First-principles data

crystal; symmetry; method; result
Ba2Pt4InSb3; P-4m2; r2SCAN meta-GGA; "CIELAB lightness 78; CIELAB a* -2; CIE 1976 b* coordinate 17; C* 17"
Ag2B2SeS3; C2; r2SCAN meta-GGA; "Pugh's ratio B/G 3.42; longitudinal wave velocity 4.96 km s⁻¹; shear sound velocity 2.28 km s⁻¹; average acoustic velocity 2.57 km s⁻¹; ΘD 298 K; theoretical minimum κL 0.81 W m-1 K-1"
Sc6SnSe3; P21/m; r2SCAN meta-GGA; density of states at the Fermi energy 0.70 per eV per atom
LaNi2SnSb; P4/nmm; HSE06 hybrid DFT; theoretical VBM–CBM gap 0.00 eV